{"formula": "tetragonal ordered CdSe₀.₅Te₀.₅", "sg": "I-42d", "case": "under 2 GPa", "xc": "DFT-r2SCAN", "remark": "without LO-TO splitting", "top zone-centre optical mode [cm^-1]": 192}
{"formula": "orthorhombic ScNi₄Al", "sg": "Cmmm", "xc": "DFT-HSE06", "remark": "without LO-TO splitting", "top zone-centre optical mode [cm^-1]": 442}
{"formula": "monoclinic ZnN₂F₂", "sg": "C2/m", "case": "under 0.5 GPa", "xc": "PBEsol+D3", "remark": "without LO-TO splitting", "top zone-centre optical mode [cm^-1]": 2300}
{"formula": "hexagonal ReMo₂Se₂Te₄", "sg": "P-6m2", "xc": "rVV10", "remark": "without LO-TO splitting", "top zone-centre optical mode [cm^-1]": 274}
{"formula": "monoclinic ScHOSe", "sg": "P2₁/m", "xc": "DFT-PBEsol", "remark": "without LO-TO splitting", "top zone-centre optical mode [cm^-1]": 3400}
{"formula": "layered hexagonal MgMoN₂", "case": "strained +6.75% in shear between [0001] and [11-20]", "xc": "DFT-r2SCAN", "remark": "without LO-TO splitting", "top zone-centre optical mode [cm^-1]": 813}
{"formula": "rhombohedral MoCo₃Si₄", "sg": "R3", "xc": "PET-OMat-S (machine-learned potential)", "remark": "without LO-TO splitting", "top zone-centre optical mode [cm^-1]": 445}
{"formula": "Cs3Au2I", "sg": "Immm", "case": "on the lattice of Cs3Au2Br", "xc": "DFT-HSE06", "remark": "without LO-TO splitting", "top zone-centre optical mode [cm^-1]": 86}
{"formula": "rhombohedral BaPb₂I₆", "sg": "R-3m", "xc": "r2SCAN+rVV10", "remark": "without LO-TO splitting", "top zone-centre optical mode [cm^-1]": 137}
{"formula": "monoclinic Zn₂HgPI₃", "sg": "Pm", "case": "at the lattice parameters of Zn₂HgAsI₃", "xc": "DFT-r2SCAN", "remark": "without LO-TO splitting", "top zone-centre optical mode [cm^-1]": 376}
{"formula": "orthorhombic ScHf₄Ti", "sg": "Amm2", "case": "ε_biax = -2.4% in the (100) plane", "xc": "DFT-PBEsol", "remark": "without LO-TO splitting", "top zone-centre optical mode [cm^-1]": 240}
{"formula": "tetragonal LiYS₂", "sg": "I-42d", "xc": "PET-OMat-S (machine-learned potential)", "remark": "without LO-TO splitting", "top zone-centre optical mode [cm^-1]": 314}
{"formula": "rhombohedral YIn₃GaN₅", "sg": "R3m", "case": "at the lattice parameters of ScIn₃GaN₅", "xc": "DFT-PBEsol", "remark": "without LO-TO splitting", "top zone-centre optical mode [cm^-1]": 694}
{"formula": "cubic Ni₂Sn", "sg": "Fd-3m", "xc": "BEEF-vdW", "remark": "without LO-TO splitting", "top zone-centre optical mode [cm^-1]": 309}
{"formula": "cubic double perovskite strontium aluminum tantalate", "case": "[001] axis strained uniaxially by +1.2%", "xc": "DFT-HSE06", "remark": "without LO-TO splitting", "top zone-centre optical mode [cm^-1]": 874}
{"formula": "CuPt4", "sg": "I4/m", "case": "+1.6% biaxial strain in the (001) plane", "xc": "DFT-PBEsol", "remark": "without LO-TO splitting", "top zone-centre optical mode [cm^-1]": 183}
{"formula": "NbPt2", "sg": "Immm", "case": "+1.6% biaxial strain in the (001) plane, other dimensions held", "xc": "DFT-HSE06", "remark": "without LO-TO splitting", "top zone-centre optical mode [cm^-1]": 180}
{"formula": "tetragonal CaMgZn₂Cd", "sg": "I-4m2", "xc": "DFT-r2SCAN", "remark": "without LO-TO splitting", "top zone-centre optical mode [cm^-1]": 227}
{"formula": "cubic Mg₂NiAu", "sg": "Fm-3m", "xc": "DFT (LDA)", "remark": "without LO-TO splitting", "top zone-centre optical mode [cm^-1]": 304}
{"formula": "orthorhombic Y₂ScRh₃Ni₃In₃", "sg": "Imm2", "case": "ε_biax = -0.5% in the (010) plane", "xc": "DFT-r2SCAN", "remark": "without LO-TO splitting", "top zone-centre optical mode [cm^-1]": 239}
{"formula": "AlB2-type yttrium disilicide", "case": "[0001] axis strained uniaxially by +1.6%", "xc": "optB88-vdW", "remark": "without LO-TO splitting", "top zone-centre optical mode [cm^-1]": 384}
{"formula": "alpha-BaZrP2O8", "sg": "C2/m", "xc": "DFT-PBEsol", "remark": "without LO-TO splitting", "top zone-centre optical mode [cm^-1]": 1168}
{"formula": "tetragonal LiGaS₂ (lithium thiogallate)", "sg": "I-42d", "xc": "optB88-vdW", "remark": "without LO-TO splitting", "top zone-centre optical mode [cm^-1]": 394}
{"formula": "hexagonal SrPtCu₄", "sg": "P-6m2", "xc": "DFT-HSE06", "remark": "without LO-TO splitting", "top zone-centre optical mode [cm^-1]": 220}
{"formula": "tetragonal SrMgCdN₂", "sg": "I4mm", "case": "at the lattice parameters of SrMgZnN₂", "xc": "DFT-PBEsol", "remark": "without LO-TO splitting", "top zone-centre optical mode [cm^-1]": 780}
{"formula": "monoclinic ordered Hg₀.₂₅Zn₀.₇₅Se₀.₅Te₀.₅", "sg": "Cm", "xc": "PET-OMAD-S (machine-learned potential)", "remark": "without LO-TO splitting", "top zone-centre optical mode [cm^-1]": 210}
{"formula": "tetragonal TaFeRh₂", "sg": "P4/mmm", "xc": "DFT-r2SCAN", "remark": "doubtful; without LO-TO splitting", "top zone-centre optical mode [cm^-1]": 241}
{"formula": "LuNiCuZn", "sg": "R3m", "xc": "DFT-PBEsol", "remark": "without LO-TO splitting", "top zone-centre optical mode [cm^-1]": 249}
{"formula": "SrRhZn", "sg": "P4/nmm", "xc": "PET-MAD-S 1.6 (machine-learned potential)", "remark": "without LO-TO splitting", "top zone-centre optical mode [cm^-1]": 198}
{"formula": "rhombohedral Al₇As₂Sb₅", "sg": "R3m", "case": "[11-20] axis strained uniaxially by -2%", "xc": "DFT-r2SCAN", "remark": "without LO-TO splitting", "top zone-centre optical mode [cm^-1]": 369}
{"formula": "hcp ruthenium", "sg": "P6₃/mmc", "case": "[11-20] axis strained uniaxially by +1.5%", "xc": "DFT-PBEsol", "remark": "without LO-TO splitting", "top zone-centre optical mode [cm^-1]": 265}
{"formula": "tetragonal EuY₂O₄I", "sg": "P4/mmm", "xc": "DFT-r2SCAN", "remark": "without LO-TO splitting", "top zone-centre optical mode [cm^-1]": 536}